{"formula": "Cs2ScAlTe4", "sg": "C2", "case": "+3% biaxial strain in the (001) plane", "xc": "r²SCAN", "longest center-to-vertex distance in the Te coordination polyhedron [Å]": 2.777, "strain along the (001) plane normal [%]": -0.949}